Calculated properties

dielectric-dependent r2SCAN hybrid on r2SCAN geometries run on cubic GaAs in F-43m, cubic, Si_Ga at the Ga core of the perfect 60° dislocation, Burgers vector 1/2⟨110⟩, line along ⟨110⟩, glide plane (111), core structure: glide set, with a 5/7 ring and a single period, one defect per 16.0 Å of line (remark: the same calculation in r2SCAN missed its lab check in Si; includes the potential of a charged line, which depends on the cell) finished: binding energy to the dislocation (positive = attractive) for a mid-gap Fermi level, charge state -1 at the core and +1 in the bulk = 0.49 eV
HSE06 on r2SCAN geometries run on cubic AlAs in F-43m, cubic, S_As at the As core of the 30° Shockley partial dislocation, Burgers vector 1/6⟨112⟩, line along ⟨110⟩, glide plane (111), core structure: glide set, with its core atoms paired along the line, one defect per 16.1 Å of line (remark: the same calculation in r2SCAN missed its lab check in Si; includes the potential of a charged line, which depends on the cell) finished: segregation energy to the dislocation with E_F at VBM + 0.68 eV, sign chosen so that positive means attraction = 0.23 eV, segregation energy to the dislocation with E_F at VBM + 1.34 eV, sign chosen so that positive means attraction = 1.55 eV
HSE06 on r2SCAN geometries run on cubic InP in F-43m, cubic, Si_In at the P-core Lomer edge dislocation, Burgers vector 1/2⟨110⟩, line along ⟨110⟩, glide plane (001), core structure: 5/7 ring, one defect per 16.7 Å of line (remark: the same calculation in r2SCAN missed its lab check in Si; includes the potential of a charged line, which depends on the cell; the crystal between the cell's cores is strongly sheared) finished: segregation energy to the dislocation with E_F at VBM + 0.44 eV, sign chosen so that positive means attraction = 0.84 eV, segregation energy to the dislocation with E_F at VBM + 0.91 eV, sign chosen so that positive means attraction = 0.84 eV
r²SCAN run on hexagonal SiC in P6₃mc, hexagonal, substitutional Cu on the Si site at the Si-core vacancy-type Frank partial, 4H polytype, Burgers vector 1/4[0001], line along ⟨11-20⟩, fault plane (0001), lowest core structure found, one defect per 12.3 Å of line (remark: this method missed its lab check in Si; the clean core has a lower form, which was corrected for) finished: segregation energy to the dislocation with E_F at VBM + 0.57 eV, sign chosen so that positive means attraction = 3.12 eV, segregation energy to the dislocation with E_F at VBM + 1.74 eV, sign chosen so that positive means attraction = 2.88 eV
HSE06 on r2SCAN geometries run on cubic C in Fd-3m, cubic, Sn dopant at an C lattice site, 1/2⟨110⟩{001} Lomer edge dislocation,, Burgers vector 1/2⟨110⟩, line along ⟨110⟩, glide plane (001), core structure: 5/7 ring, one defect per 10.1 Å of line (remark: the same calculation in r2SCAN missed its lab check in Si; the crystal between the cell's cores is strongly sheared) finished: segregation energy to the dislocation for charge state 0, sign chosen so that positive means attraction = 8.79 eV
dielectric-dependent r2SCAN hybrid on r2SCAN geometries run on cubic GaSb in F-43m, cubic, Cu_Ga at the Ga core of the 30° Shockley partial dislocation, Burgers vector 1/6⟨112⟩, line along ⟨110⟩, glide plane (111), core structure: glide set, with its core atoms paired along the line, one defect per 17.3 Å of line (remark: the same calculation in r2SCAN missed its lab check in Si; an electronic state is unsure) finished: binding energy to the dislocation (positive = attractive) for a mid-gap Fermi level, charge state 0 at the core and -2 in the bulk = 0.13 eV
PBEsol run on hexagonal Zr in P6₃/mmc, hexagonal, substitutional V on the Zr site at a prismatic ⟨a⟩ edge dislocation, Burgers vector 1/3⟨11-20⟩, line along [0001], glide plane (1-100), one defect per 10.2 Å of line (remark: the same calculation in r2SCAN missed its lab check in other metals) finished: E_b to the dislocation, positive if attractive = 0.67 eV
dielectric-dependent r2SCAN hybrid on r2SCAN geometries run on cubic Si in Fd-3m, cubic, interstitial calcium atom at a 90° Shockley partial dislocation, Burgers vector 1/6⟨112⟩, line along ⟨110⟩, glide plane (111), core structure: glide set, with the double-period reconstruction, one defect per 15.4 Å of line (remark: the same calculation in r2SCAN missed its lab check) finished: segregation energy to the dislocation for charge state +2, sign chosen so that positive means attraction = 2.09 eV
HSE06 on r2SCAN geometries run on cubic Ge in Fd-3m, cubic, Al replacing Ge at a full screw dislocation, Burgers vector 1/2⟨110⟩, line along ⟨110⟩, core structure: glide set, reconstructed with a double period, one defect per 16.1 Å of line (remark: the same calculation in r2SCAN missed its lab check in Si; an electronic state is unsure) finished: segregation energy to the dislocation with E_F at VBM + 0.17 eV, sign chosen so that positive means attraction = 0.22 eV, segregation energy to the dislocation with E_F at VBM + 0.42 eV, sign chosen so that positive means attraction = 0.22 eV
HSE06 on r2SCAN geometries run on cubic GaP in F-43m, cubic, interstitial Li atom at the P-type core of a perfect 60-degree dislocation, Burgers vector 1/2⟨110⟩, line along ⟨110⟩, glide plane (111), core structure: glide set, with a 5/7 ring and a single period, one defect per 15.4 Å of line (remark: the same calculation in r2SCAN missed its lab check in Si; includes the potential of a charged line, which depends on the cell) finished: segregation energy to the dislocation with E_F at VBM + 0.68 eV, sign chosen so that positive means attraction = 0.79 eV, segregation energy to the dislocation with E_F at VBM + 1.51 eV, sign chosen so that positive means attraction = 0.79 eV
RPBE on PBEsol geometries run on Pt in Fm-3m, Co on Pt's site at the 1/2⟨110⟩ 60° dislocation, Burgers vector 1/2⟨110⟩, line along ⟨110⟩, glide plane (111), one defect per 8.3 Å of line (remark: the same calculation in r2SCAN missed its lab check in other metals) finished: E_b to the dislocation, positive if attractive = 0.03 eV
PBEsol run on cubic Au in Fm-3m, cubic, substitutional Ga on the Au site at the 1/2⟨110⟩ 60° dislocation, Burgers vector 1/2⟨110⟩, line along ⟨110⟩, glide plane (111), one defect per 8.7 Å of line (remark: the same calculation in r2SCAN missed its lab check in other metals) finished: E_b to the dislocation, positive if attractive = 0.18 eV